GGA-PBEsol predicts that CsRb<sub>2</sub>Au<sub>3</sub>As<sub>2</sub> in R-3m, No. 166 has a lowest q = 0 optical phonon frequency ν<sub>opt</sub> (minus sign if imaginary) of 42.83 cm⁻¹.